PBEsol gives the (2 1 0) facet of W (Im-3m) (unreconstructed, vicinal to (110)) (remark: not checked against measurements) a surface energy of 4.08 J/m2. In experiments on W (Im-3m), the mean surface energy is 2.8 J/m² (solid-vapor surface).